Computed values

HISS gives a nearest-neighbor V<sub>N</sub>–P<sub>Si</sub> pair in β-Si<sub>3</sub>N<sub>4</sub> (on the N site with 3 Si neighbours at a mean 1.74 Å, net spin 0 μB at charge +2 and 1 μB at charge +1) (remark: one charge is never the lowest (negative U); one vibration describes it poorly; such values missed their lab check) a HR factor, q = +2, starting at the q = +1 geometry of 41, an effective vibrational quantum ħΩ at charge +2 along the generalized coordinate Q between charge states +2 and +1 of 48 meV, a HR factor, q = +1, starting at the q = +2 geometry of 27, an effective vibrational quantum ħΩ at charge +1 along the generalized coordinate Q between charge states +2 and +1 of 32 meV and an emission FWHM at 0 K for electron capture in charge state +2 of 0.41 eV.
HISS gives a nearest-neighbor Hf<sub>Si</sub>–F<sub>O</sub> pair in alpha-quartz SiO<sub>2</sub> (P3<sub>2</sub>21) (net spin 1 μB at charge 0 and 0 μB at charge -1, in a metastable form at charge 0) (remark: one charge is never the lowest (negative U); it has rearranged away from the named sites; one vibration describes it poorly; such values missed their lab check) a HR factor, q = 0, starting at the q = -1 geometry of 48, an effective vibrational quantum ħΩ at charge 0 along the generalized coordinate Q between charge states 0 and -1 of 38 meV, a HR factor, q = -1, starting at the q = 0 geometry of 150, an effective vibrational quantum ħΩ at charge -1 along the generalized coordinate Q between charge states 0 and -1 of 20 meV and a 0 K emission peak width (FWHM) for capture of a VBM hole by the -1 charge state of 0.54 eV.
DD-r2SCAN predicts that a nearest-neighbor F<sub>i</sub>–V<sub>Ge</sub> pair in Ge (net spin 2 μB at charge -1 and 1 μB at charge -2) (remark: the spin is unsure; one vibration describes it poorly; from an extrapolated curve; such values missed their lab check) has a HR factor, q = -2, starting at the q = -1 geometry of 21.
DD-r2SCAN gives a nearest-neighbor V<sub>Ga</sub>–Zr<sub>Ga</sub> pair in β-Ga<sub>2</sub>O<sub>3</sub> (on the Ga site with 4 O neighbours at a mean 1.84 Å and the Ga site with 4 O neighbours at a mean 1.84 Å, net spin 2 μB at charge +2 and 1 μB at charge +1) (remark: the same atoms are lower as another defect; one charge is never the lowest (negative U); the pair isn't bound at some charges; one vibration describes it poorly; such values missed their lab check) a HR factor, q = +2, starting at the q = +1 geometry of 68, an effective vibrational quantum ħΩ at charge +2 along the generalized coordinate Q between charge states +2 and +1 of 21 meV, a HR factor, q = +1, starting at the q = +2 geometry of 80, an effective vibrational quantum ħΩ at charge +1 along the generalized coordinate Q between charge states +2 and +1 of 31 meV and an emission FWHM at 0 K for electron capture in charge state +2 of 0.51 eV.
r2SCAN predicts that the point defect N<sub>O</sub> in o-HfO<sub>2</sub> (Pca2<sub>1</sub>) (on the O site with 4 Hf neighbours at a mean 2.18 Å, net spin 0 μB at charge +7 and 1 μB at charge +6) (remark: it has rearranged away from the named sites; one charge is never the lowest (negative U); an unsure charge correction; one vibration describes it poorly; a lower structure may be missing; from an extrapolated curve; such values missed their lab check) has a HR factor, q = +7, starting at the q = +6 geometry of 42 and a HR factor, q = +6, starting at the q = +7 geometry of 180.
HISS gives a nearest-neighbor F<sub>i</sub>–Hf<sub>In</sub> pair in InGaZnO<sub>4</sub> (P2/m) (with its cations ordered, on the In site with 6 O neighbours at a mean 2.19 Å, net spin 1 μB at charge +1 and 0 μB at charge 0, in a metastable form at charge +1) (remark: one vibration describes it poorly; such values missed their lab check) a HR factor, q = +1, starting at the q = 0 geometry of 62, an effective vibrational quantum ħΩ at charge +1 along the generalized coordinate Q between charge states +1 and 0 of 18 meV, a HR factor, q = 0, starting at the q = +1 geometry of 80, an effective vibrational quantum ħΩ at charge 0 along the generalized coordinate Q between charge states +1 and 0 of 29 meV and an emission FWHM at 0 K for electron capture in charge state +1 of 0.44 eV.
DD-r2SCAN predicts that the point defect V<sub>Ti</sub> in tetragonal SrTiO<sub>3</sub> (net spin 0 μB at charge -2 and 1 μB at charge -3, in a metastable form at charge -2) (remark: one charge is never the lowest (negative U); one vibration describes it poorly; depends on the cell's size; may include a distortion of the host itself; from an extrapolated curve; such values missed their lab check) has a HR factor, q = -2, starting at the q = -3 geometry of 62 and a HR factor, q = -3, starting at the q = -2 geometry of 150.
DD-r2SCAN gives the point defect N<sub>i</sub> in monoclinic ZrO<sub>2</sub> (P2<sub>1</sub>/c) (net spin 0 μB at charge -1 and 1 μB at charge -2) (remark: a lower electronic state was found; one charge is never the lowest (negative U); one vibration describes it poorly; such values missed their lab check) a HR factor, q = -1, starting at the q = -2 geometry of 74, an effective vibrational quantum ħΩ at charge -1 along the generalized coordinate Q between charge states -1 and -2 of 43 meV and an effective vibrational quantum ħΩ at charge -2 along the generalized coordinate Q between charge states -1 and -2 of 33 meV.
r2SCAN gives N on O's site in HfZrO4 (Pc) (on the O site with 1 Hf + 2 Zr neighbours at a mean 2.11 Å, net spin 0 μB at charge +3 and 1 μB at charge +2, in a metastable form at charge +2) (remark: it has rearranged away from the named sites; one vibration describes it poorly; from an extrapolated curve; such values missed their lab check) a HR factor, q = +3, starting at the q = +2 geometry of 27.
HISS predicts that Co on La's site in hexagonal La2O3 (P-3m1) (net spin 3 μB at charge -1 and 2 μB at charge -2, in a metastable form at charge -2) (remark: it has rearranged away from the named sites; one vibration describes it poorly; such values missed their lab check) has a HR factor, q = -1, starting at the q = -2 geometry of 47, an effective vibrational quantum ħΩ at charge -1 along the generalized coordinate Q between charge states -1 and -2 of 35 meV and an effective vibrational quantum ħΩ at charge -2 along the generalized coordinate Q between charge states -1 and -2 of 18 meV.
HISS gives a nearest-neighbor H<sub>i</sub>–Mg<sub>Al</sub> pair in AlN (net spin 0 μB at charge 0 and 1 μB at charge -1, in a metastable form at charge -1) (remark: one charge is never the lowest (negative U); one vibration describes it poorly; from an extrapolated curve; such values missed their lab check) a HR factor, q = -1, starting at the q = 0 geometry of 25.
DD-r2SCAN gives the point defect Fe<sub>i</sub> in α-Al<sub>2</sub>O<sub>3</sub> (R-3c) (net spin 1 μB at charge -1 and 2 μB at charge -2) (remark: one charge is never the lowest (negative U); the spin is unsure; a lower electronic state was found; one vibration describes it poorly; from an extrapolated curve; such values missed their lab check) a HR factor, q = -2, starting at the q = -1 geometry of 58.